{"compound": "δ-Gd₂Si₂O₇", "space_group": "Pnma, no. 62", "system": "(2 1 0) facet, terminated by O over O, from the bulk band edges", "method": "hybrid DFT (HSE06)", "valence band maximum below the vacuum level [eV]": 8.72}
{"compound": "Ba3Al10GeO20", "space_group": "C2/m", "system": "(100) surface, ending in 2 O over Ba, from the bulk band edges", "method": "DFT (r2SCAN)", "valence band maximum below the vacuum level [eV]": 5.80}